## Pt9SnTi2 in P4/mmm
r²SCAN results
dNN(Ti–Pt): 2.73 Å
closest Pt–Pt contact distance: 2.75 Å
dNN(Pt–Sn): 2.79 Å

## Li2NiMn2O6 in Cmce
r²SCAN+U shifted to the HSE06 gap results
energy at which direct absorption first reaches 1 per micrometre: 3.34 eV
theoretical blueshift of the absorption onset from the bandgap: 0.13 eV
energy at which direct absorption first reaches 10 per micrometre: 3.89 eV
α at 589 nm (direct transitions only): 0.00 per μm
maximum theoretical PV efficiency for a 0.5-micrometer-thick absorber (direct absorption only): 1.3 %

## HfMg3Zr3 in P63/m
r²SCAN results
position of the reflectivity dip: 650 nm
minimum reflectance of the dip: 54 %

## Ca2YPt4Ga3 in P-4m2
r²SCAN results
DOS at the Fermi level: 0.47 per eV per atom

## GdTeCl in P4/nmm
r²SCAN+rVV10 results
splitting between the top valence band and the next same-spin band: 0.00 eV

## B2Mg3O8Pd in C2/m
r²SCAN shifted to the HSE06 gap results
refractive index extrapolated to infinite wavelength: 2.15
optical dielectric constant: 4.64
n at 589 nm: 2.34
double refraction at long wavelengths: 0.175
589 nm birefringence: 0.258
Vd: 6.4

## BaPtZn in P63/mmc
r²SCAN results
Bader volume averaged over Ba sites: 26.9 Å³
Bader volume averaged over Pt sites: 32.2 Å³
Bader volume averaged over Zn sites: 19.1 Å³

## Br6CaNpRb in P-31c
r²SCAN+rVV10 shifted to the HSE06 gap results
energy at which direct absorption first reaches 1 per micrometre: 5.01 eV
theoretical blueshift of the absorption onset from the bandgap: 1.22 eV
energy at which direct absorption first reaches 10 per micrometre: 5.11 eV
α at 589 nm (direct transitions only): 0.00 per μm
maximum theoretical PV efficiency for a 0.5-micrometer-thick absorber (direct absorption only): 0.1 %

## Al7N8Sc in Cm
GW (G0W0@r²SCAN) results
theoretical Eg: 5.95 eV

## CaMgZn4 in F-43m
r²SCAN results
modulus of elasticity in shear: 21.3 GPa
Young's modulus E: 57.2 GPa
Poisson's ratio (μ): 0.34
D_calc: 5.05 g/cc
inverse volume compressibility: 61.4 GPa
universal anisotropy index (5G_V/GR + KV/KR − 6): 5.3

## NpSe3 in P21/m
r²SCAN+rVV10 results
modulus of elasticity in shear: 16.4 GPa
Young's modulus E: 42.0 GPa
Poisson's ratio (μ): 0.28
D_calc: 7.26 g/cc
inverse volume compressibility: 29.5 GPa
universal anisotropy index (5G_V/GR + KV/KR − 6): 1.5

## Cu3Ge4IrSr2 in P-4m2
r²SCAN results
Ge 4p electron count per atom (filled states): 3.3
DOS-weighted average of E − EF over occupied Ge 4p states: -3.20 eV